DFT results

When In3AlN3P (space group Pm) is calculated with DFT (PBEsol), the formation energy per atom is -0.19 eV per atom. We ran SevenNet-l3i5+D3(BJ) (machine-learned potential) on ZrPtS4 (space group P2/m) and found that its formation energy per atom is -0.99 eV per atom. When TaTiN2 (space group R-3m) is calculated with PET-OMAD-S (machine-learned potential), the formation energy per atom is -1.56 eV per atom. When Sr2HfTiO6 (space group Amm2) is calculated with DFT (PBE) (remark: doubtful: it includes the strain energy of another functional's geometry), the formation energy per atom is -3.28 eV per atom.